An O atom (bonded to 2 Ga and 1 Zn at 1.84 to 1.98 Å) in a-InGaZnO (In:Ga:Zn = 1:2:1) (quenched, defect-free, sample ID 3) was studied in HSE06 on r2SCAN geometries (remark: such values missed their lab check; a learned potential made the glass), where its ¹⁷O quadrupole coupling C_Q (eQV_zz/h) equals 5.21 MHz.

Within r2SCAN+rVV10, the removal of one surface atom as H2O(g) on rearranged OH-terminated amorphous Al2O3 after adsorption of 1.8 HCl/nm² (cell area 1.11 nm²) (remark: not checked against measurements; a rebuilt layer, which a real surface needn't reach; an upper bound; one patch of a glass that a learned potential made) is found to have a removal energy of the most easily removed site found, with surface species providing any ligands of 1.10 eV.